| Formula | Symmetry | System | Method | Result |
|---|---|---|---|---|
| pyrite-type SiP2 | Pa-3, no. 205 | - | HSE06 with spin–orbit coupling | intrinsic Seebeck coefficient at 300 K 16 uV/K; intrinsic Seebeck coefficient at 600 K 21 uV/K; intrinsic Seebeck coefficient at 900 K 20 uV/K |
| HfZrON2 | I4mm, no. 107 | at 300 kelvin | r²SCAN | ω at 50% κph accumulation 54 cm⁻¹; ω at 90% κph accumulation 258 cm⁻¹ |